Computed values

- clean rutile TiO₂(110) surface, ligand transfer O* + SO2Cl2 → O-SO2Cl* + Cl*, which hands Cl to a top Ti atom (originally bonded to 5 O), surface area of 1.15 nm² per cell: transition-state theory on rev-vdW-DF2//r²SCAN+rVV10 (remark: not checked against measurements; a higher saddle may lie on the way; sensitive to the slab's thickness; the barrier may be largely the molecule's release from another site) log10 of the rate of crossing the barrier in s⁻¹ (from the gas at 1 Torr, per free site, 150 °C) -9.0, log10 of the rate of crossing the barrier in s⁻¹ (from the gas at 1 Torr, per free site, 250 °C) -7.1, log10 of the rate of crossing the barrier in s⁻¹ (from the gas at 1 Torr, per free site, 350 °C) -5.8, log10 of the rate constant of crossing the barrier in s⁻¹ (from the adsorbed state, 150 °C) -5.4, log10 of the rate constant of crossing the barrier in s⁻¹ (from the adsorbed state, 250 °C) -1.9, log10 of the rate constant of crossing the barrier in s⁻¹ (from the adsorbed state, 350 °C) 0.5
- H interstitial near the SiO₂/4H-SiC(1-100) interface, 2.0 Å into the 4H-SiC from interface 1, bonded to 1 C + 1 Si at charge +1, bonded to 1 C at charge -1: r2SCAN (remark: one site in one model; the same calculation in HSE06 missed its lab check) effective correlation energy U (charge 0) -0.24 eV
- borosilicate glass with 4 B per 15 Si and one extra Ru atom, charge state 0, averaged over the lowest-energy site in each cell: PBEsol on r²SCAN geometries (remark: not checked against measurements; the glass is a bond-switching model) solution energy (against bulk Ru) 5.80 eV, solution energy (against a free Ru atom) -1.96 eV
- breakup of a free Pd(O₂CH) molecule into atomic palladium and O₂CH⁻ on electron capture: ωB97M-V//ωB97X-D3(BJ) (remark: not checked against measurements) thermochemical threshold energy at 0 K -0.61 eV
- amorphous Ga-Zn oxide (Ga:Zn = 2:1), O atom (of a hydroxyl; neighbours Ga at 1.95 Å (which has 5 O), Zn at 2.10 Å (4 O), Zn at 2.10 Å (5 O); H at 1.000 Å; 1.0 Å from the defect) at interstitial H (charge +1; as a hydroxyl; nearest metals Ga at 2.4 Å, Zn at 2.5 Å, Zn at 2.5 Å, Ga at 2.7 Å and Ga at 2.8 Å): r2SCAN (remark: not checked against measurements; a learned potential made the glass; without the cell's charged background, about 0.2 eV higher per unit of positive charge; with the core hole its sign may differ) initial-state O 1s binding-energy shift (relative to its element's mean in the defect-free film) 1.19 eV, initial-state O 1s binding-energy shift (relative to the same atom without the defect) 1.82 eV
- NiSi (bare (010) surface, Pnma, b = shortest axis), etch step HF(g) → F (on 1 Si) + H (on 1 Si) (HF breaking its H-F bond), surface area of 1.13 nm² per cell: r²SCAN+rVV10 (remark: not checked against measurements; no saddle was found; the barrier from the intact adsorbed state is unknown; the surface is metastable, as it has a lower form) activation barrier (from the start of the path) 0.00 eV
- Si₀.₅Ge₀.₅(100)-(2×1):H (one H per dimer atom), etch step (*Ge)(*Si)Si(OH)2 + H2O(g) → (*Si)Si(OH)3 + *GeH (H2O breaking the Si-Ge back bond; once the site has reacted with 1 H2O), at the Si that starts bonded to O at 1.64, O at 1.65, Si at 2.36 and Ge at 2.40 Å, whose 2.40 Å bond breaks, 1.22 nm² cell: r²SCAN+rVV10 (remark: one random arrangement of the alloy) length of the new Si-O bond in the product 1.64 Å, length of the new Ge-H bond in the product 1.54 Å
- wurtzite Al₀.₆₇Sc₀.₃₃N(0001) thin-film capacitor with its top and bottom Al(111) electrodes shorted together, 8 cation planes thick, ordered alloy with zigzag chains of the rarer cation, fcc Al strained to fit the film, abrupt single-domain model, with 1/3 N added for each outermost cation at its top interface, polarized away from the top interface: r²SCAN+rVV10 (remark: not checked against measurements; an electrode reconstructed) out-of-plane electric field in the film (negative if it opposes the polarization) 1.7 MV/cm
- clean (001)-oriented C54 TiSi₂ surface, F atom (bonded to W; F-W 1.95 Å; one of 2 alike) of intact adsorbed WF6, adsorbate coverage of 0.64 per nm²: PBEsol ΔSCF on r²SCAN+rVV10 geometries (remark: not checked against measurements; the thin slab distorts; the surface is metastable, as it has a lower form; at best metastable, as a reacted form is lower) core-level F 1s binding-energy shift (relative to F bonded to W in gaseous WF6, after adding the adsorbate-free surface's work function) -5.91 eV
- gas-phase reaction TiI3 → TiI2 + I: r²SCAN+rVV10//PBE0-D3(BJ) (remark: not checked against measurements) reaction enthalpy at 298 K 301.1 kJ/mol
- reaction Mo(PhEt)* → Mo* + PhEt* on Mo(111), PhEt: ethylbenzene: optB88-vdW//rev-vdW-DF2 (remark: this method puts whole depositions too far uphill) reaction energy (each species adsorbed separately) 0.58 eV
- hydroxylated monoclinic ZrO₂(-111) surface (4.5 bridging OH/nm²), Hf atom (in Cl2HHfO; bonded to O and 2 Cl, and to 3 O of the surface) of the adsorbed product of the step O-HfCl3* + H2O → O-HfCl2(OH)* + HCl (earlier: HfCl4 binds at O-H and loses Cl as HCl), adsorbate coverage of 0.75 per nm²: HSE06 ΔSCF on r²SCAN+rVV10 geometries (remark: not checked against measurements; the product may have lower forms; less sure for a transition metal in a compound) core-level Hf 4f7/2 binding-energy shift (relative to Hf bonded to 4 Cl in gaseous HfCl4) -3.26 eV